[WC] ScGa [Pm3̄m, cubic]: electronic density of states near the Fermi level (within about 0.2 eV) = 0.476 states/eV per atom, average Fermi velocity = 4.043 10⁵ m/s
[optB86b-vdW] CdMnPI [Cm, monoclinic], +2% biaxial strain in the (001) plane: net spin moment = 0.00 Bohr magnetons per atom
[GFN1-xTB (tight binding)] ordered In₀.₅Ga₀.₂₅Al₀.₂₅N [I4̄, tetragonal], -1.5% biaxial strain in the (001) plane: average volume per atom = 14.5 Å³ per atom
[PBE] Al₃P₂As [P3m1, trigonal], +2.4% biaxial strain in the (0001) plane: calculated band gap Eg = 1.45 eV
[PBE] WPdGe [P6̄2m, hexagonal], on the lattice of TiPdGe: electronic density of states near the Fermi level (within about 0.2 eV) = 0.783 states/eV per atom
[PBEsol] ScGaAl₂O₆ [R32, rhombohedral], R32 order with 75% unlike pairs (remark: doubtful): harmonic mean of the directional hole effective masses = 4.667 m_e
[PBE] Cu2Al3 [P-3m1] (remark: without LO-TO splitting): highest-frequency Γ mode without LO–TO splitting = 340 1/cm
[r2SCAN] NbMoC2 [P4/mmm]: electronic density of states near the Fermi level (within about 0.2 eV) = 0.451 states/eV per atom, average Fermi velocity = 7.004 10⁵ m/s, polycrystalline shear modulus in the Voigt-Reuss-Hill approximation = 196.1 GPa, aggregate Young's modulus Y (VRH) = 490.2 GPa, C11 = 569.1 GPa, C12 = 262.2 GPa